formula, space group, functional, calculated bandgap energy [eV]
NaNiHP2O7, P-1, HSE, 5.9